Calculated properties

Within GGA-PBEsol, ZrIrBe (Pnma, #62) is found to have a volume of 14.5 Å³ per atom.

NaRaI3 (Pnma, #62) was studied in r2SCAN meta-GGA, where its volume equals 42.2 Å³ per atom.

Within r2SCAN meta-GGA, LiSb2 (Fm-3m) is found to have a volume of 24.2 Å³ per atom.

PdICl (P2_1/c, #14) was studied in r2SCAN+rVV10, where its volume equals 27.1 Å³ per atom.

Within r2SCAN meta-GGA, NbBeSi (P6_3/mmc, #194) is found to have a volume of 12.9 Å³ per atom.

Ca3Ga4MoO12 (Ia-3, #206) was studied in DFT-LDA, where its volume equals 11.4 Å³ per atom.

Within r2SCAN+rVV10, PdTeO3 (C2/m, #12) is found to have a volume of 15.2 Å³ per atom.

Bi2SiO5 (Cmcm, #63) was studied in r2SCAN meta-GGA, where its volume equals 13.8 Å³ per atom.